When AgBaLiS2 (#67) is calculated with r2SCAN meta-GGA, the m_e*[100] is 0.30 m_0, the electron effective mass along [001] is 0.34 m_0 and the effective electron mass in the b direction is 1.1 m_0.
When InAt (#63) is calculated with r2SCAN+rVV10, the electron effective mass along [001] is 0.11 m_0, the m_e*[100] is 0.18 m_0 and the effective electron mass in the b direction is 0.31 m_0.